Task: estimate the HSE06 + SOC result for P for Si in plane 4 (site 1, with 2 Ge and 2 Si as neighbours) at a contact of amorphous Ti0.62(Si,Ge)0.38 on Si0.5Ge0.5, sample 1.
Answer: impurity segregation energy from the bulk -0.671 eV and ΔSBH for electrons -0.812 eV

Q: What does PET-MAD (a learned potential) give for Ge migration along the Si⁰–Si²⁺–O path at the Si(001)/SiO2 interface (model A, entry 38, Si–Si distance 2.34 Å, Si–O–Si angle 143°)?
A: The formation energy with respect to the atom in crystalline silicon is 4.81 eV and the site energy difference (final site minus initial site) is 1.28 eV.

Q: What does r2SCAN (four layers) give for a +1%-strained niobium (110) surface with adsorbed O atoms?
A: The E_ads(O) at 1/4 ML is -5.06 eV, the differential O adsorption energy from 1/4 to 1/2 ML is -4.82 eV, the work-function change Δφ at 1/4 monolayer is -0.18 eV and the surface-normal vibrational wavenumber of O at 1/4 ML is 477 cm-1.

Q: What does PET-MAD (a learned potential, unrelaxed) give for In for Si in the film (site 1, with 2 Ge and 2 Si as neighbours) at a contact of amorphous Ti0.50(Si,Ge)0.50 on Si0.5Ge0.5, sample 11?
A: The impurity segregation energy from the bulk is -0.228 eV.